With PBE, we obtain for cubic Ta [#225] a N(E) within ~0.2 eV of E_F of 1.232 states/eV per atom and a ⟨v_F⟩ of 5.500 10⁵ m/s. Calculations on 1T-HfSe2 [P-3m1] with PBE+D3(BJ) yield a lowest optical phonon frequency at Γ (imaginary shown as negative) of 98.25 cm-1. With PBE+D3(BJ), we obtain for monoclinic BiSbSeTe2 [#11] a K_0 of 36 GPa. With rigid-ion Morse (force field), we obtain for orthorhombic O4SiTi [#65] ((001) plane strained biaxially by -2%) an atomic volume of 9.1 Å³/atom.